DFT results

When a neutral In monovacancy (5-fold site) in CaPd2In7 (I4/mmm) (30-atom supercell, referenced to the pure elements) is calculated with MACE-MPA-0 (machine-learned potential), the energy of formation is 1.0 eV.
We ran DFT-r2SCAN on Co8Al (I4/mmm) and found that its a-axis lattice constant is 7.509 angstrom, its lattice parameter c is 3.539 angstrom, its mass density is 8.294 g/cc, its average nearest-neighbor distance ⟨d_NN⟩ is 2.437 angstrom and its closest atom–atom distance is 2.418 angstrom.
When Te substituting for As in Ga6N2P3As (P3m1) (1 in 4) is calculated with r2SCAN+rVV10 (remark: doubtful), the substitution energy E_sub is 1.3 eV.
When the (001) surface of HoB12 (Fm-3m) (3.7 Å film) is calculated with DFT-HSE06, the net spin moment is 0.4 μB/atom.
When V3C2 (P4/mbm) is calculated with DFT-HSE06, the incompressibility is 325 GPa.
We ran rev-vdW-DF2 on Te substituting for Se (next to 1 Pd and 3 Rh) in Rh5PdSe8 (F222) (1/16 substitution) and found that its near-Fermi-level density of states (DOS, window half-width ≈ 0.4 eV) is 0.543 states/eV per atom.
When As substituting for Ta in L12 TaCo3 (Pm-3m) (1/8 substitution) is calculated with r2SCAN+SOC, the near-Fermi-level density of states (DOS, window half-width ≈ 0.4 eV) is 0.830 states/eV per atom.
We ran DFT-PBEsol on the (010) surface of VNiSi (Pnma) (film thickness 5.3 Å) (remark: doubtful) and found that its average nearest-neighbor distance ⟨d_NN⟩ is 2.305 angstrom, its z_max − z_min of the slab's atomic positions is 3.772 angstrom and its closest atom–atom distance is 2.185 angstrom.
When NbNi2Zn3 (P4/mmm) is calculated with DFT-r2SCAN, the a-axis lattice constant is 2.878 angstrom and the lattice parameter c is 9.420 angstrom.
We ran MS1 on Pb substituting for Si in Ba2Pt5Si (I4mm) (1/4 substitution) (remark: doubtful: it includes the strain energy of another functional's geometry) and found that its substitution energy E_sub is 1.8 eV.
We ran HSE12 on the (110) surface of ScAgCuIn (F-43m) (film thickness 9.2 Å) and found that its computed band gap is 0.0 eV.
We ran SevenNet-0 (machine-learned potential) on Hf2Ti2N3 (C2/m) and found that its incompressibility is 226 GPa.